Simulation summary

formula & space group & case & functional & remark & result & measured \\
\hline
cubic rhenium(VI) oxide & - & P = 3 GPa & PET-OMAD-S (machine-learned potential) & without LO-TO splitting & highest phonon wavenumber at q = 0 (without LO–TO splitting) 734 1/cm & - \\
HfAg$_5$ intermetallic & P4/mmm & (001) plane strained biaxially by +2%, remaining dimensions unchanged & mBEEF & - & density of electronic states g(E) within roughly 0.2 eV on either side of the Fermi level 0.550 states/eV per atom; E$_{strain}$ 8.674 meV/atom; direction-averaged in-plane stress σ$_{ip}$ (positive for tension) 3.625 GPa & - \\
ScHfZr$_2$ intermetallic & Cmmm & - & HSE06 & - & density of electronic states g(E) within roughly 0.2 eV on either side of the Fermi level 1.087 states/eV per atom; average Fermi velocity 3.695 10⁵ m/s & - \\
BaZn$_2$Al intermetallic & R$\bar{3}$m & - & HSE06 & - & density of electronic states g(E) within roughly 0.2 eV on either side of the Fermi level 0.526 states/eV per atom; average Fermi velocity 6.151 10⁵ m/s; VRH shear modulus G 19.26 GPa; modulus of elasticity (Hill average) 49.66 GPa; elastic stiffness constant C$_{11}$ 82.72 GPa; elastic stiffness constant C$_{12}$ 27.14 GPa & - \\
Ti$_3$Ir$_2$Pt intermetallic & P4/mmm & under biaxial strain of +1.2% in the (001) plane & r²SCAN & without LO-TO splitting & highest phonon wavenumber at q = 0 (without LO–TO splitting) 304 1/cm & - \\
Na1 Sb1 Te2 & P4mm & - & HSE06 & - & D$_{calc}$ 5.162 g/cm³; avg. NN distance r$_{NN}$ 2.914 Å; lattice parameter a 4.381 Å; c lattice constant 6.704 Å; mean Na-site bond distance (CN = 6) 3.186 Å & Na1 Sb1 Te2 (cubic, Fm-3m): density = 5.24 g/cm³ (calculated from lattice parameters; quenched, metastable) \\
Hf$_2$NbTe$_2$ (hafnium niobium telluride) & I4/mmm & - & vdW-DF2 & - & E$_{form}$ -0.47 eV per atom & - \\
PtAl$_3$ intermetallic & P$\bar{3}$m1 & constrained to the CuAl$_3$ lattice & HSE06 & - & density of electronic states g(E) within roughly 0.2 eV on either side of the Fermi level 0.382 states/eV per atom; average Fermi velocity 7.625 10⁵ m/s & - \\
PtInF$_6$ (platinum indium fluoride) & C2/m & - & optB88-vdW & without LO-TO splitting & highest phonon wavenumber at q = 0 (without LO–TO splitting) 498 1/cm & - \\
LaInSe2 & Pmn21 & - & r²SCAN & - & E$_{form}$ -1.58 eV per atom & - \\
Sn9C & R3m & - & SevenNet-l3i5 (machine-learned potential) & - & bulk modulus K 46 GPa & - \\
Ta$_5$Rh intermetallic & P4/mmm & under biaxial strain of +1% in the (001) plane & HSE12 & - & density of electronic states g(E) within roughly 0.2 eV on either side of the Fermi level 0.596 states/eV per atom; E$_{strain}$ 3.346 meV/atom; direction-averaged in-plane stress σ$_{ip}$ (positive for tension) 3.149 GPa & - \\